Computed values

V2CP MAX phase; DFT (PBEsol); intrinsic resistivity at 300 K 18.9 μΩ cm
tetragonal TiLuGe (P4/nmm, #129); DFT (PBEsol); intrinsic resistivity at 300 K 47.3 μΩ cm
orthorhombic WVNb (Imma, #74); DFT (PBEsol); intrinsic resistivity at 300 K 15.0 μΩ cm
cubic CuAg7 (Fm-3m, #225); DFT (PBEsol); intrinsic resistivity at 300 K 2.2 μΩ cm
tetragonal GaNi2Cd (P4/mmm, #123); DFT (PBEsol); intrinsic resistivity at 300 K 8.1 μΩ cm
cubic Li2Ca (Fd-3m, #227); r2SCAN meta-GGA; intrinsic resistivity at 300 K 7.7 μΩ cm
rhombohedral SnAlMo3Nb3 (R3, #146); r2SCAN meta-GGA (remark: doubtful); intrinsic resistivity at 300 K 171.3 μΩ cm
rhombohedral AlZn2Y4Mg (R-3m, #166); DFT (PBEsol); intrinsic resistivity at 300 K 55.7 μΩ cm
tetragonal Mo5V3 (P4/mmm, #123); DFT (PBEsol); intrinsic resistivity at 300 K 5.1 μΩ cm
V2Al (Cmcm); r2SCAN meta-GGA; intrinsic resistivity at 300 K 65.2 μΩ cm
Ti2RuAl (Immm); DFT (PBEsol); intrinsic resistivity at 300 K 41.5 μΩ cm
tetragonal Zn4WTi (P4/mmm, #123); r2SCAN meta-GGA (remark: doubtful); intrinsic resistivity at 300 K 14.4 μΩ cm
NbRhPtCu (I-4m2); DFT (PBEsol); intrinsic resistivity at 300 K 9.4 μΩ cm
hexagonal SnCuSc (P63mc, #186); DFT (PBEsol) (remark: doubtful); intrinsic resistivity at 300 K 19.0 μΩ cm
tetragonal AlPdTa (I4mm, #107); r2SCAN meta-GGA; intrinsic resistivity at 300 K 14.9 μΩ cm
orthorhombic ZrSe (Cmcm, #63); DFT (PBEsol); intrinsic resistivity at 300 K 27.6 μΩ cm
tetragonal Mo2W4HfTa (P-4m2, #115); DFT (PBEsol); intrinsic resistivity at 300 K 5.0 μΩ cm
trigonal V6CN2 (P312, #149); r2SCAN meta-GGA; intrinsic resistivity at 300 K 29.1 μΩ cm
hexagonal ordered Ba0.75Sr0.25 (P-6m2, #187); DFT (PBEsol) (remark: doubtful); intrinsic resistivity at 300 K 109.2 μΩ cm
cubic ordered Mg0.5Zn0.5Rh (Fm-3m, #225), fixed MgRh2Si cell; r2SCAN meta-GGA; intrinsic resistivity at 300 K 4.8 μΩ cm
tetragonal Ir2HfLa (P4/mmm, #123); r2SCAN meta-GGA; intrinsic resistivity at 300 K 39.7 μΩ cm
hexagonal Al6TiSc (P-6m2, #187); r2SCAN meta-GGA; intrinsic resistivity at 300 K 21.6 μΩ cm
YScRuAg (P4mm); r2SCAN meta-GGA; intrinsic resistivity at 300 K 14.9 μΩ cm
orthorhombic AlAg2Sr2 (Immm, #71); DFT (PBEsol); intrinsic resistivity at 300 K 26.8 μΩ cm
CaLuS2 (P4/mmm); DFT (PBEsol); intrinsic resistivity at 300 K 16.7 μΩ cm
rhombohedral GaCuAuLa (R3m, #160), fixed LaNiCuGa cell; DFT (PBEsol); intrinsic resistivity at 300 K 48.7 μΩ cm
orthorhombic MoTa2NbB4 (Amm2, #38); DFT (PBEsol); intrinsic resistivity at 300 K 13.4 μΩ cm
tetragonal GaZnIr2 (P4/mmm, #123), fixed Ir2ZnAl cell; r2SCAN meta-GGA; intrinsic resistivity at 300 K 2.9 μΩ cm
tetragonal Au2TiNb2 (I4/mmm, #139); DFT (PBEsol); intrinsic resistivity at 300 K 39.3 μΩ cm
LaPtGaN (P4/nmm); r2SCAN meta-GGA; intrinsic resistivity at 300 K 31.6 μΩ cm
rhombohedral ScLuSe2 (R3m, #160); DFT (PBEsol); intrinsic resistivity at 300 K 43.9 μΩ cm
tetragonal PdAuLaGe2 (I-4m2, #119); DFT (PBEsol); intrinsic resistivity at 300 K 20.1 μΩ cm